First-principles data

Task: estimate the r2SCAN meta-GGA result for Zr2Sb (space group No. 139).
Answer: bulk modulus B_0 113 GPa

Task: estimate the r2SCAN+rVV10 result for TeSe (space group No. 152).
Answer: bulk modulus B_0 22 GPa

Task: estimate the r2SCAN+rVV10 result for Ce2Nd2O7 (space group No. 227).
Answer: bulk modulus B_0 149 GPa

Q: What does DFT (PBEsol) give for Sc2Zr3Ge4 (space group No. 14)?
A: The bulk modulus B_0 is 116 GPa.